First-principles data

C7H6CoN4 (#15) was studied in r2SCAN+rVV10, where its layer-to-layer distance in the crystal equals 7.03 Å and its closest atomic contact between neighboring layers equals 2.27 Å.
Within r²SCAN, a self-trapped hole in spinel ZnGa2O4 (Fd-3m) is found to have an energy gain of the trapped state over the delocalized state of 0.20 eV, an energy level above the valence band maximum of 0.94 eV and a structural distortion energy ΔE_dist of 0.74 eV.
A Cd_i center in CdZn3O4 (#31) was studied in HSE06 (remark: further charges may be stable), where its (2+/+) charge transition level above the VBM equals 1.89 eV, its (2+/+) charge transition level below the CBM equals 0.09 eV, its (+/0) charge transition level above the VBM equals 1.96 eV and its (+/0) charge transition level below the CBM equals 0.02 eV.
Within r²SCAN, a Gd3Ir(001) slab (#62) (top layer Ir, then Gd) is found to have a WF of 3.2 eV.
Within HSE06, the Ga_Sn–Al_Sn center in cassiterite (SnO2) (remark: the host may rearrange around Al_Sn–Ga_Sn(+1); a lower state of Al_Sn–Ga_Sn(+1) may be missing) is found to have a (+/-) charge transition level above the VBM of 0.92 eV and a (+/-) charge transition level below the CBM of 1.92 eV.
A randomly mixed alloy of Co2MnSi0.75Sn0.25 (#225) was studied in r²SCAN, where its energy of mixing equals 24.9 meV atom⁻¹, its regular solution parameter Ω equals 0.532 eV per shared site, its net spin moment m_s equals 1.25 μB/atom, its density equals 8.11 g cm⁻³ and its excess volume relative to Vegard's law equals 0.2 %.
A F_Se center in BiSe2 (#12) (most favourable growth environment for this defect, position 4i, (x, y, z) = (0.31, 0, 0.38)) was studied in r2SCAN+rVV10 with HSE06 band edges, where its defect formation energy at mid-gap equals 0.58 eV.
a CuMg4O5(010) slab (#12) (top layer CuMg4O5, then CuMg4O5, from the bulk band edges) was studied in r²SCAN, where its ionization potential (IP) equals 4.1 eV.
Al and Fe on each other's sites in Fe4Al3B2 (P4/mmm) (charge: 0) was studied in r²SCAN, where its site-exchange energy for two neighboring atoms equals 1.42 eV.
Within r2SCAN+rVV10, Cu2ZnGeTe4 (#82) is found to have a minimum copper–tellurium bond distance d_min of 2.54 Å, a minimum zinc–tellurium bond distance d_min of 2.62 Å and a minimum germanium–tellurium bond distance d_min of 2.64 Å.
A v_S center in W3MoS8 (#187) (Wyckoff position 2h (1/3, 2/3, 0.44)) was studied in HSE06, where its (0/-) charge transition level above the VBM equals 0.86 eV and its (0/-) charge transition level below the CBM equals 0.45 eV.
C10H12CuN2O8S2 (#14) was studied in HSE06, where its theoretical band gap of the monolayer equals 4.40 eV.
Within r²SCAN, a RhAuIn4(001) slab (#123) (top layer Au, then 2 In) is found to have a WF of 4.3 eV.
a monoclinic Cr3S4(001) slab (top layer a half-occupied layer of Cr, then S) was studied in r²SCAN, where its mean tensile surface stress (τ_11 + τ_22)/2 equals -0.1 N/m.
a Zr4CuP(001) slab (#124) (top layer 4 Zr, then CuP and, on the other side, top layer CuP, then 4 Zr) was studied in r²SCAN, where its surface energy averaged over both terminations equals 1.80 J/m² and its mean direction-averaged surface stress (tensile positive) equals 0.8 N/m.
The (0001) surface of C14 SrMg2 (P63/mmc) (ending in half a plane of Mg over Sr) was studied in r²SCAN, where its E_surf equals 0.7 J/m².
Within r2SCAN with HSE06 band edges, Al on Si's site in TiSi2O6 (C2/c) (remark: further charges may be stable) is found to have a PL FWHM (300 K, electron capture, initial charge 0) of 0.79 eV.
The N_O–Ge_In center in bixbyite In2O3 (#206) was studied in HSE06 (remark: shallow levels aren't counted), where its lowest stable net charge equals 0 e.
The (111) surface of Ti6ZnBi (Pm-3) (ending in half a plane of Zn over 3 Ti) was studied in r²SCAN, where its outward relaxation of surface Zn atoms relative to the slab center equals -0.44 Å.
The (100) surface of CdZn4Te4Se (Imm2) (ending in CdZn4Te4Se over CdZn4Te4Se, from the bulk band edges) was studied in HSE06, where its CBM depth below vacuum equals 3.7 eV.
A Ti_Al center in berlinite (AlPO4) (#152) was studied in r2SCAN with HSE06 band edges, where its zero-phonon line energy E_ZPL for capture of a hole by the defect with charge 0 equals 4.36 eV, its Franck-Condon shift d_FC for capture of a hole by a center of charge 0 equals 1.33 eV, its mean energy of the phonons coupled to hole capture by a centre of charge 0 equals 105 meV, its lower bound to the Huang-Rhys S factor for hole capture at a centre in charge state 0 equals 12.7, its classical barrier ΔE_b for non-radiative hole capture in the 0 charge state equals 1.72 eV and its emission peak energy for radiative hole capture in charge state 0 equals 3.03 eV.
The (010) surface of LiSr2Si3 (Fddd) (ending in Li (out of LiSi2) over Si, 2 Si (out of LiSi2), 4 Sr, LiSi2, Si, Si, LiSi2 and 4 Sr) was studied in r²SCAN, where its mean tensile surface stress (τ_11 + τ_22)/2 equals 0.4 N/m.
Within r2SCAN+rVV10, a BaPdS2(010) slab (#63) (top layer Ba, then 2 S, from the bulk band edges) is found to have an ionization potential (IP) of 3.5 eV.
An In_Cd center in Cd2SeS (#115) (at the chemical potential limit most favorable to the defect) was studied in r2SCAN+rVV10 with HSE06 band edges, where its defect formation energy at mid-gap equals -0.51 eV.